Calculated properties

* alpha-cristobalite SiO<sub>2</sub> (101) surface carrying 4.9 × 10¹⁴ single silanols/cm², band of the O-H stretch of OH bonded to Hf (the 3rd highest in wavenumber of 3 such; one mode per cell) at the reacting site after the step O-Hf(NEtMe)(OH)2* + H2O → O-Hf(OH)3* + HNEtMe (earlier: Hf(NEtMe)4 binds at O-H and loses NEtMe as HNEtMe, then H2O replaces the grafted group's NEtMe with OH, releasing HNEtMe (twice)), 1.6 nm² per periodic cell: r²SCAN+rVV10 (remark: such values missed their lab check in r2SCAN+rVV10; the product may have lower forms) harmonic normal-mode frequency 3807 cm⁻¹, Morse-estimated fundamental ν<sub>01</sub> 3623 cm⁻¹, vibrational wavenumber in the harmonic approximation with hydrogen exchanged for deuterium 2771 cm⁻¹
* hydroxylated monoclinic HfO<sub>2</sub>(001) (bridging OH density 7.6 nm⁻²), band of the bend of OH bonded to two Hf (the higher in wavenumber of 2 such; one mode per cell) at the reacting site before the step O-H* + O-MoO2Cl* → (O)2MoO2* + HCl (earlier: MoO2Cl2 binds at O-H and loses Cl as HCl), 1.1 nm² per periodic cell: r²SCAN+rVV10 (remark: such values missed their lab check in r2SCAN+rVV10) harmonic normal-mode frequency 1219 cm⁻¹, vibrational wavenumber in the harmonic approximation with hydrogen exchanged for deuterium 880 cm⁻¹
* clean (100) face of silicon with p(2×2)-ordered buckled dimers, band of the symmetric Hf-Cl stretch of Cl bonded to Hf (one mode per cell) at the reacting site after the step HfCl3* → HfCl2* + Cl* (earlier: HfCl4 dissociates at its bond to Cl), 1.2 nm² per periodic cell: r²SCAN+rVV10 (remark: the product may have lower forms) harmonic normal-mode frequency 378 cm⁻¹
* adsorbate-free Mo(110), band of the skeletal bend at CH bonded to two C and two Mo (mixed with the bend of CH bonded to two C and two Mo; the higher in wavenumber of 2 such; one mode per cell) at the reacting site before the step C5H5* + H* → CpH (earlier: CpH dissociates at a bond to H), 1.1 nm² per periodic cell: r²SCAN+rVV10 (remark: such values missed their lab check in r2SCAN+rVV10) harmonic normal-mode frequency 725 cm⁻¹, vibrational wavenumber in the harmonic approximation with hydrogen exchanged for deuterium 699 cm⁻¹